DFT results

Calculations on WMo2S6 (Cm) with vdW-DF-cx yield a calculated electronic band gap of 0.81 eV. Calculations on GaScO3 (R32) with PBE (remark: doubtful: it includes the strain energy of another functional's geometry) yield an E_f of -2.61 eV atom⁻¹.